Calculated properties

When an As atom (bonded to 1 Si at 2.34 Å, 1 Ga at 2.53 Å and 1 In at 2.72 Å; bonded to the added Si; 0.6 Å into the In0.5Ga0.5As from the interface) at a Ga dangling bond (backed by three As) with Si in place of the Ga (charge +2; 1.4 Å into the In0.5Ga0.5As from the interface) in a stack of In₀.₅Ga₀.₅As(110) with an overlayer of Al₂O₃ is calculated with HSE06 ΔSCF (remark: atoms' shifts narrowly missed their lab check; one small model of the interface; the alloy is an ordered stand-in), the As 3d binding energy minus its average over interior sites of the In₀.₅Ga₀.₅As without the defect is 0.88 eV. We ran PBEsol ΔSCF on r2SCAN geometries on a Be atom occupying a B lattice site next to a missing As atom in cubic BAs (charge 0, atom: As with 3 B at 2.06 to 2.09 Å and 1 Be at 2.18 Å, 2.2 Å from the defect) (remark: such values missed their lab check; one k-point can split like atoms by about 0.3 eV) and found that its As 3d binding energy shift with respect to the pristine bulk is -0.60 eV. When Pt in an interstitial position in ZB GaAs (charge 0, atom: As with 4 Ga at 2.43 to 2.63 Å and 1 Pt at 2.51 Å, 2.5 Å from the defect) is calculated with PBEsol ΔSCF on r2SCAN geometries (remark: such values missed their lab check; one k-point can split like atoms by about 0.3 eV), the As 3d binding energy shift with respect to the pristine bulk is -0.13 eV. When an As atom occupying a Ge lattice site next to a missing O atom in argutite (GeO₂) (charge -1, atom: As with 5 O at 1.94 to 2.01 Å, part of the defect) is calculated with PBEsol ΔSCF on r2SCAN geometries (remark: such values missed their lab check), the As 3d binding energy minus that of arsenic substituting for germanium in charge state +1 is -2.44 eV. We ran HSE06 ΔSCF on r2SCAN geometries on a Pd atom occupying a Ga lattice site in CuAu-type InGaAs₂ (In and Ga in alternate (001) planes (the real alloy is mostly random), charge -1, atom: As with 1 Ga at 2.42 Å, 1 Pd at 2.44 Å and 2 In at 2.63 Å, 2.4 Å from the defect) (remark: such values missed their lab check; one k-point can split like atoms by about 0.3 eV) and found that its As 3d binding energy shift with respect to the pristine bulk is -0.41 eV.